{"formula": "KZnSb", "sg": "P-6m2", "case": "Li substituting for Zn, 1 in 8", "xc": "HLE16", "remark": "doubtful", "M_tot per cell [Bohr magnetons]": 0.388, "highest spin moment of any atom [Bohr magnetons]": 0.059}
{"formula": "monoclinic zinc tungsten oxide", "case": "Ge_W center, substituted fraction x = 1/4", "xc": "PBEsol+SOC", "M_tot per cell [Bohr magnetons]": 1.999, "highest spin moment of any atom [Bohr magnetons]": 0.537, "maximum absolute local orbital moment [Bohr magnetons]": 0.006}
{"formula": "Ag1 Al2 Li1 Se4", "sg": "I-4, no. 82", "case": "Sn_Al center (site 2 of 2), substituted fraction x = 1/8", "xc": "r2SCAN", "M_tot per cell [Bohr magnetons]": 1, "highest spin moment of any atom [Bohr magnetons]": 0.171}
{"formula": "calcium metagermanate perovskite", "sg": "Pnma, no. 62", "case": "vanadium dopant on a Ge site, substituted fraction x = 1/8", "xc": "r2SCAN", "M_tot per cell [Bohr magnetons]": 1, "highest spin moment of any atom [Bohr magnetons]": 0.835}
{"formula": "nickel(II) aluminate (NiAl2O4)", "sg": "I41/amd, no. 141", "case": "Sb_Al center, substituted fraction x = 1/8", "xc": "HSE06", "M_tot per cell [Bohr magnetons]": 6.102, "highest spin moment of any atom [Bohr magnetons]": 1.430}
{"formula": "orthorhombic calcium zirconium trioxide", "sg": "Pnma, no. 62", "case": "Ta_Ca center, 25% Ta-doped", "xc": "PBEsol+SOC", "remark": "doubtful: the moment doesn't fit the electron count, so bands are partly filled on this k-mesh", "M_tot per cell [Bohr magnetons]": 0.849, "highest spin moment of any atom [Bohr magnetons]": 0.335, "maximum absolute local orbital moment [Bohr magnetons]": 0.032}
{"formula": "H6 K2 O6 Sn1", "sg": "R-3, no. 148", "case": "Va_H (q = 0) center, 60-site supercell", "xc": "r2SCAN+rVV10", "M_tot per cell [Bohr magnetons]": 1, "highest spin moment of any atom [Bohr magnetons]": 0.719}
{"formula": "N12 P6 Se1 Zn4", "sg": "I-43m, no. 217", "case": "C_N center, substituted fraction x = 1/24", "xc": "r2SCAN+D3(BJ)", "M_tot per cell [Bohr magnetons]": 1, "highest spin moment of any atom [Bohr magnetons]": 0.440}